harmonic transition-state theory on r2SCAN+rVV10//rev-vdW-DF2 run on SiH3N(C(CH3)(NCH(CH3)2))(CH(CH3)2)* → SiH2N(C(CH3)(NCH(CH3)2))(CH(CH3)2)* + H* on the Co/Si-terminated CoSi2(110) surface (remark: the same calculation in rev-vdW-DF2 missed its lab check on barriers; it probably has a faster way to split) finished: log10 of the backward rate constant in s⁻¹ (300 °C, per site at unit coverages) = -5.4, log10 of the reaction probability per collision from the gas (300 °C) = -2.9
harmonic transition-state theory on optB88-vdW//rev-vdW-DF2 run on reaction Ti(cyclo[CCHCHCHCH])(CH3)2(Cp)* → Ti(CH3)2(Cp)* + cyclo[CCHCHCHCH]* on Si/Ti-terminated Ti5Si3(0001) (remark: the same calculation in rev-vdW-DF2 missed its lab check on barriers; the program warned about an electronic state) finished: log10 of the backward rate constant in s⁻¹ (300 °C, per site at unit coverages) = -13.0